Computed values

At the DFT-r2SCAN level, Nb3VRu4 intermetallic in #123 shows a volume of 15.2 Å³ per atom.